Task: estimate the LDA result for tetragonal Cd2SSe (space group P4/mmm) (under 4 GPa).
Answer: average volume per atom 20 Å³ per atom